crystal; symmetry; method; result
terbium copper telluride TbCu3Te3; R-3; DFT-r2SCAN; volume 23.9 A^3/atom
intermetallic Rb3InBi2; Ibam; HSE06 with spin-orbit coupling; calculated band-gap energy 0.12 eV
potassium copper sulfide KCu2S3; P2_1/c; HSEsol; net magnetic moment μ 0.00 μB per atom
orthorhombic perovskite YGaO3; -; HSE06 with spin-orbit coupling where it matters, over all directions; effective mass of electrons 0.46 m₀